DFT results

Calculations on Cd2 Mg2 S3 Se1 (P1) with PET-MAD-S 1.6 (machine-learned potential) yield an aggregate shear-wave velocity VS of 2.124 km/s and a Debye temperature from elastic constants of 246.2 K.